First-principles data

Task: estimate the r²SCAN+rVV10 result for the lanthanum scandium telluride La₄ScTe₇ (Cm).
Answer: mean atomic volume 34 A^3/atom

Q: What does r²SCAN + SOC give for the bismuth molybdenum oxide Bi₂MoO₆ (P4₂/mnm)?
A: The valence-band spin splitting is 0.00 meV, the coefficient α of the SOC-induced valence-band spin splitting is 0.00 eV Å, the conduction-band spin splitting is 0.00 meV and the spin-splitting strength α in the conduction band is 0.00 eV Å.

Q: What does DFT (r2SCAN) give for the Mössbauer hyperfine parameters of 193Ir in plutonium iridium boride PuIr₄B₄ (P4₂/n)?
A: The isomeric shift of iridium referred to Ir metal is 0.14 mm/s.

Task: estimate the r²SCAN+U result for VH₂P₃O₁₀ (P2₁/c).
Answer: heat of formation -2.2 eV atom⁻¹

Q: What does DFT (r2SCAN) give for intermetallic SrFe₂In₉ (P6/mmm)?
A: The Bader volume averaged over Sr sites is 23.8 Å³, the Bader volume averaged over Fe sites is 15.3 Å³ and the Bader volume averaged over In sites is 25.9 Å³.

Task: estimate the DFT (r2SCAN) result for the dysprosium rhenium boride DyReB₄ (Pbam).
Answer: dNN(B–B) 1.74 Å, nearest-neighbour Re–B distance 2.32 Å and nearest-neighbour Dy–B distance 2.66 Å

Task: estimate the hybrid DFT (HSE06) result for C₅H₂S₄ (P2₁2₁2₁).
Answer: calculated smallest direct gap 2.82 eV and calculated band gap including spin-orbit coupling 2.45 eV

Q: What does r²SCAN + SOC give for Cr₂FeGeN (Pmm2)?
A: The MAE/V is 1.09 MJ/m³ and the E_MAE is 0.14 meV per magnetic atom.

Q: What does DFT (r2SCAN) give for intermetallic V₃Pd₂ (I4/mmm)?
A: The density of states at the Fermi level is 0.77 per eV per atom.

Task: estimate the DFT (r2SCAN) result for intermetallic Sc₃Ag₃Au₂ (P6̄2m).
Answer: elastic shear modulus 39.1 GPa, elastic modulus (E) 103 GPa, Poisson's ratio (μ) 0.32, D_calc 9.03 g/cm3, bulk modulus of elasticity 94.3 GPa and elastic anisotropy (universal index) 0.15

Task: estimate the DFT (r2SCAN) result for Ba2YO4 (I4/mmm).
Answer: Bader volume averaged over Ba sites 25.3 Å³, Bader volume averaged over Y sites 11.6 Å³ and Bader volume averaged over O sites 16.6 Å³

Q: What does DFT (r2SCAN) give for intermetallic FeCo₃ (Pnma)?
A: The magnetization M is 2.0 μB/atom.

Q: What does DFT (r2SCAN) give for the lanthanum cobalt palladium arsenide LaCoPdAs₂ (P4/nmm)?
A: The absorption cross section per unit volume of a small sphere in water from 400 to 700 nm is 16 μm²/μm³ and the absorption cross section per unit volume of a small sphere in water from 700 to 1350 nm is 8.0 μm²/μm³.

Q: What does DFT (r2SCAN) give for Ag5Zn (R32)?
A: The Bader volume averaged over Ag sites is 17.3 Å³ and the Bader volume averaged over Zn sites is 14.0 Å³.

Q: What does DFT (r2SCAN) give for Ba2Au7As (P-4m2)?
A: The absorption cross section per unit volume of a small sphere in water from 400 to 700 nm is 21 μm²/μm³ and the absorption cross section per unit volume of a small sphere in water from 700 to 1350 nm is 5.1 μm²/μm³.

Task: estimate the DFT (r2SCAN) result for the barium zinc germanide Ba₃Zn₂Ge₂ (C2/m).
Answer: heat of formation -0.5 eV atom⁻¹